{"compound": "OsAl", "space_group": "Pm-3m", "system": "F_i center, most stable position, F coordination: 2 Al + 2 Os, F precursor: HF, by-product: H2", "method": "RPBE on rescaled r2SCAN geometries", "remark": "not checked against measurements", "solution energy without ZPE correction [eV]": 4.29, "energy of solution corrected for zero-point vibrations using r2SCAN frequencies [eV]": 4.24}
{"compound": "iridium interstitial in amorphous Ru46W28N26", "system": "optimized from starting points in the largest free-volume pockets, avg. over sites", "method": "RPBE on r2SCAN geometries", "remark": "not checked against measurements; a learned potential made the glass", "solution energy referenced to bulk Ir [eV]": 1.06}